DFT results

crystal & case & method & remark & clamped static relative permittivity perpendicular to the c axis & κ33 (static, fixed strain) \\
\hline
wurtzite GaN with Ca on 25% of the cation sites and Sn on 25% of the cation sites & stress-free, one quasi-random Ga24Ca12Sn12N48 cell & DFT (r2SCAN) & not checked against measurements; the gap is narrow, which makes responses unsure & 11.67 & 13.06 \\
wurtzite AlN with Ga on 12.5% of the cation sites and Gd on 12.5% of the cation sites & stress-free, one quasi-random Al36Ga6Gd6N48 cell & hybrid DFT (HSE06) & - & 9.14 & 10.86 \\
wurtzite ZnO with 25% Li and 25% In on the cation sublattice & zero stress, one Zn24Li12In12O48 special quasirandom structure (SQS) & hybrid DFT (HSE06) & not checked against measurements & 10.24 & 13.65 \\
wz-AlN with La on 25% of all cation sites, added plane by plane to adjacent (0001) layers & no applied stress or strain, modeled with an Al36La12N48 cell & DFT-LDA & the cell is held, and may deform if free & 15.02 & 14.68 \\
wurtzite AlN with Gd on 16.7% of the cation sites & (0001) film at -2% biaxial strain, one quasi-random Al40Gd8N48 cell & DFT (r2SCAN) & not checked against measurements & 9.23 & 11.01 \\
wz-GaN with a cation-site In concentration of 16.7% & (0001) film, -1% biaxial strain, one Ga40In8N48 SQS & DFT (r2SCAN) & not checked against measurements & 9.88 & 11.16 \\
wurtzite AlN with B on 8.33% of the cation sites & (0001) film at +1% biaxial strain, one quasi-random Al44B4N48 cell & DFT (PBEsol) & not checked against measurements & 8.81 & 10.38 \\
wz-AlN with a cation-site B concentration of 2.08% & zero stress, one Al47BN48 special quasirandom structure (SQS) & DFT-LDA & - & 8.15 & 9.60 \\
wz-ZnO with a cation-site Mg concentration of 16.7% & zero stress, one Zn40Mg8O48 special quasirandom structure (SQS) & r2SCAN+rVV10 & not checked against measurements & 7.92 & 8.80 \\
wurtzite Al0.75Sc0.25N with Si on 4.17% of the cation sites and C on 4.17% of the anion sites & stress-free, one quasi-random Al34Sc12Si2C2N46 cell & DFT (r2SCAN) & - & 9.29 & 12.52 \\
wurtzite AlN with In on 8.33% of the cation sites and Lu on 8.33% of the cation sites & stress-free, one quasi-random Al40In4Lu4N48 cell & DFT-LDA & - & 8.83 & 10.55 \\
wurtzite GaN with 6.25% Zn and 2.08% Mo on the cation sublattice & zero stress, one Ga44Zn3MoN48 special quasirandom structure (SQS) & DFT (r2SCAN) & not checked against measurements & 10.36 & 11.96 \\
wurtzite AlN with Lu on 33.3% of the cation sites & (0001) film at -3% biaxial strain, one quasi-random Al32Lu16N48 cell & DFT (r2SCAN) & not checked against measurements & 9.13 & 10.83 \\
wurtzite AlN with 16.7% Mg and 8.33% Ta on the cation sublattice & (0001) film, +3% biaxial strain, one Al36Mg8Ta4N48 SQS & DFT-LDA & not checked against measurements & 9.38 & 12.55 \\
wurtzite ZnO with Mg on 66.7% of the cation sites & (0001) film at +2% biaxial strain, one quasi-random Mg32Zn16O48 cell & DFT (r2SCAN) & not checked against measurements & 6.39 & 8.34 \\
wurtzite AlN & stress-free & DFT (r2SCAN) & - & 7.76 & 9.17 \\
wurtzite AlN doped with O (12.5% of anion sites), charge-compensated by cation vacancies (4.17% of cation sites) & no applied stress or strain, modeled with an Al46N42O6 cell & DFT (PBEsol) & - & 7.83 & 10.56 \\
wz-GaN with a cation-site Er concentration of 50% & zero stress, one Ga24Er24N48 special quasirandom structure (SQS) & hybrid DFT (HSE06) & not checked against measurements & 11.36 & 15.29 \\
wurtzite Al0.67Sc0.33N with Mg on 6.25% of the cation sites and compensating vacancies on 2.08% of the N sites & stress-free, one quasi-random Al29Sc16Mg3N47 cell & hybrid DFT (HSE06) & - & 9.34 & 13.15 \\
wurtzite AlN with 8.33% Zn and 8.33% Zr on the cation sublattice & (0001) film, +3% biaxial strain, one Al40Zn4Zr4N48 SQS & DFT (r2SCAN) & not checked against measurements & 9.49 & 12.77 \\
wurtzite Al0.67Sc0.33N with B on 8.33% of the cation sites & (0001) film at +1% biaxial strain, one quasi-random Al28Sc16B4N48 cell & DFT-LDA & not checked against measurements & 10.65 & 18.65 \\
wurtzite AlN with B on 6.25% of the cation sites & stress-free, one quasi-random Al45B3N48 cell & DFT-LDA & - & 8.31 & 9.76 \\
wz-AlN with a cation-site Ga concentration of 8.33% & zero stress, one Al44Ga4N48 special quasirandom structure (SQS) & r2SCAN+rVV10 & - & 7.89 & 9.23 \\
wurtzite AlN doped with Zn on 18.8% of cation sites and charge-compensated by vacancies on 6.25% of the N sites & zero stress, one Al39Zn9N45 special quasirandom structure (SQS) & DFT (r2SCAN) & - & 7.96 & 9.71 \\